{"formula": "ordered Zr0.5Ti0.5NbSi2", "sg": "Pmmm, No. 47", "case": "(1+1) SL", "xc": "GGA-PBE", "calculated energy gap [eV]": 0.0}
{"formula": "AlSbTi2", "sg": "Pmmm, No. 47", "xc": "GGA-PBE", "calculated energy gap [eV]": 0.0}